Computed values

compound  symmetry  functional  electron effective mass [m_0]
CaGe₆N₈  Imm2, no. 44  GLLB-SC  0.72